## monoclinic CrMn2O4 (C2/c)
an independent-particle absorption spectrum (r2SCAN, shifted to HSE06's gap) results
remark: by direct transitions alone, 0.08 eV above the indirect gap
absorption onset (α = 1 μm⁻¹): 2.73 eV

## Ga3Na3O12Te2 garnet
an independent-particle absorption spectrum (r2SCAN, shifted to HSE06's gap) results
remark: 0.57 eV above the gap
absorption onset (α = 1 μm⁻¹): 4.57 eV

## orthorhombic Cs2LiNbS4 (Fddd)
r2SCAN+rVV10 with independent particles and HSE06's gap, where absorption reaches 1 per μm results
absorption onset (α = 1 μm⁻¹): 3.59 eV

## BiAsO4 (P21/c)
r2SCAN with independent particles and HSE06's gap, where absorption reaches 1 per μm results
remark: by direct transitions alone, 0.17 eV above the indirect gap
absorption onset (α = 1 μm⁻¹): 4.98 eV

## rhombohedral AlAsSZn (R3m), gap: HSE06, wavelength: 589, thickness: 500
r2SCAN+rVV10 with independent particles and HSE06's gap, where absorption reaches 1 per μm results
remark: 0.60 eV above the gap
absorption onset (α = 1 μm⁻¹): 2.89 eV

## monoclinic Ag2GeHgS3Te (Cm), gap: own, wavelength: 2000, thickness: 500
r2SCAN with independent particles and r2SCANh's gap, where absorption reaches 1 per μm results
remark: by direct transitions alone, 0.24 eV above the indirect gap
absorption onset (α = 1 μm⁻¹): 1.04 eV

## monoclinic Mg8O16V5 (Cm)
r2SCAN+U with independent particles and r2SCAN+U's gap, where absorption reaches 1 per μm results
remark: by direct transitions alone, 0.07 eV above the indirect gap
absorption onset (α = 1 μm⁻¹): 0.47 eV

## HgIn4P4S (R3m)
r2SCAN+rVV10 with independent particles and HSE06's gap, where absorption reaches 1 per μm results
absorption onset (α = 1 μm⁻¹): 1.26 eV

## orthorhombic HgMgSe2 (Pmn21), gap: own, wavelength: 589, thickness: 500
r2SCAN with independent particles and HSEsol's gap, where absorption reaches 1 per μm results
remark: by direct transitions alone, 0.14 eV above the indirect gap
absorption onset (α = 1 μm⁻¹): 1.41 eV

## monoclinic O4Ti2V (C2/c)
r2SCAN+U with independent particles and r2SCAN+U's gap, where absorption reaches 1 per μm results
absorption onset (α = 1 μm⁻¹): 1.28 eV

## hexagonal Mg2O8Ti3 (P63mc), gap: HSE06, wavelength: 589, thickness: 500
r2SCAN with independent particles and HSE06's gap, where absorption reaches 1 per μm results
remark: by direct transitions alone, 0.12 eV above the indirect gap
absorption onset (α = 1 μm⁻¹): 4.51 eV

## orthorhombic O5SrV2 (Pmmn), gap: own, wavelength: 633, thickness: 200
r2SCAN+U with independent particles and r2SCAN+U's gap, where absorption reaches 1 per μm results
remark: by direct transitions alone, 0.09 eV above the indirect gap
absorption onset (α = 1 μm⁻¹): 1.77 eV

## monoclinic Cs2Mg2Te3 (C2/m)
r2SCAN+rVV10 with independent particles and HSE06's gap, where absorption reaches 1 per μm results
remark: by direct transitions alone, 0.73 eV above the indirect gap
absorption onset (α = 1 μm⁻¹): 3.27 eV

## orthorhombic InS6Sb3 (Cmc21)
r2SCAN+rVV10 with independent particles and HSE06's gap, where absorption reaches 1 per μm results
absorption onset (α = 1 μm⁻¹): 2.05 eV

## Sb3AsTe6 (P21/m)
an independent-particle absorption spectrum (r2SCAN+rVV10, shifted to G0W0's gap) results
remark: by direct transitions alone, 0.18 eV above the indirect gap
absorption onset (α = 1 μm⁻¹): 0.51 eV

## cubic AgF6Rb2Sc (Fm-3m), gap: HSE06, wavelength: 193, thickness: 500
r2SCAN with independent particles and HSE06's gap, where absorption reaches 1 per μm results
remark: by direct transitions alone, 0.96 eV above the indirect gap
absorption onset (α = 1 μm⁻¹): 6.18 eV

## Cu2MgSiSe3S (Cm)
r2SCAN with independent particles and HSE06's gap, where absorption reaches 1 per μm results
absorption onset (α = 1 μm⁻¹): 2.35 eV

## tetragonal Al2AsCuSe2 (I-4m2)
r2SCAN with independent particles and HSE06's gap, where absorption reaches 1 per μm results
absorption onset (α = 1 μm⁻¹): 1.95 eV

## Sr3Mo2O7 (C2/c)
r2SCAN+U with independent particles and r2SCAN+U's gap, where absorption reaches 1 per μm results
remark: 0.38 eV above the gap
absorption onset (α = 1 μm⁻¹): 1.67 eV

## orthorhombic AsLiSr (Pnma)
an independent-particle absorption spectrum (r2SCAN, shifted to HSE06's gap) results
remark: 0.51 eV above the gap
absorption onset (α = 1 μm⁻¹): 2.19 eV

## RaV13O18 (P1), gap: own, wavelength: 227, thickness: 500
r2SCAN+U with independent particles and r2SCAN+U's gap, where absorption reaches 1 per μm results
absorption onset (α = 1 μm⁻¹): 0.79 eV

## rhombohedral Ni4O8Sr (R-3m)
r2SCAN+U with independent particles and r2SCAN+U's gap, where absorption reaches 1 per μm results
remark: 0.71 eV above the gap
absorption onset (α = 1 μm⁻¹): 1.24 eV

## orthorhombic K2O2Zn (Ibam), gap: HSE06, wavelength: 589, thickness: 500
r2SCAN with independent particles and HSE06's gap, where absorption reaches 1 per μm results
absorption onset (α = 1 μm⁻¹): 3.79 eV

## monoclinic Sr(IO3)2·H2O (P21/c), gap: HSE06, wavelength: 589, thickness: 500
r2SCAN with independent particles and HSE06's gap, where absorption reaches 1 per μm results
remark: by direct transitions alone, 0.04 eV above the indirect gap
absorption onset (α = 1 μm⁻¹): 5.51 eV